DFT results

DFT-r2SCAN gives SnSi2Ge3 (space group Imm2, orthorhombic) (+1% uniaxial strain along [001]) a longest distance from Sn to its first shell of neighbours of 2.649 Å and a mean transverse strain of -0.265 %. DFT-PBEsol predicts that Cu2CdSnTe2S2 (space group Fmm2, orthorhombic) (+2% biaxial strain in the (001) plane) has a longest distance from Sn to its first shell of neighbours of 2.753 Å and a strain normal to the (001) plane of -2.584 %. DFT-PBE predicts that SnGeSi2O8 (space group Cmmm, orthorhombic) (-0.8% biaxial strain in the (001) plane) has a longest distance from Sn to its first shell of neighbours of 2.047 Å and a strain normal to the (001) plane of 0.503 %. DFT-PBE predicts that ordered Sn0.5Ge0.5O2 (space group Pmn2_1, orthorhombic) (-2.4% biaxial strain in the (001) plane) has a longest distance from Sn to its first shell of neighbours of 2.109 Å and a strain normal to the (001) plane of 2.927 %. DFT-PBEsol gives ordered SnS1.25Se0.75 (space group Cm, monoclinic) (-1% biaxial strain in the (001) plane) a longest distance from Sn to its first shell of neighbours of 2.700 Å and a strain normal to the (001) plane of 0.444 %. DFT-PBE predicts that Sn5Ge3Si2 (space group Cm) (+1% biaxial strain in the (001) plane) has a longest distance from Sn to its first shell of neighbours of 2.870 Å and a strain normal to the (001) plane of -0.673 %. DFT-PBEsol gives Li2Sn2O5 (space group Ccc2) a longest distance from Sn to its first shell of neighbours of 2.005 Å. DFT-r2SCAN gives Pb5SnSe6 (space group P2/m, monoclinic) (+1.6% biaxial strain in the (010) plane) a longest distance from Sn to its first shell of neighbours of 3.088 Å. rev-vdW-DF2 predicts that ordered Sn0.25Ge0.75Se (space group Pm, monoclinic) (-1% uniaxial strain along [100]) has a longest distance from Sn to its first shell of neighbours of 2.807 Å and a mean transverse strain of 0.309 %. DFT-PBE predicts that La2PtAlSn2 (space group Imm2, orthorhombic) has a longest distance from Sn to its first shell of neighbours of 2.661 Å. DFT-PBE predicts that SnGe7 (space group Cm) (at 0.5 GPa) has a longest distance from Sn to its first shell of neighbours of 2.659 Å and a change in volume of -0.880 %. DFT-r2SCAN gives Sn2SiGeO8 (space group Pmmm) (+0.5% uniaxial strain along [100]) a longest distance from Sn to its first shell of neighbours of 2.058 Å and a mean transverse strain of -0.171 %.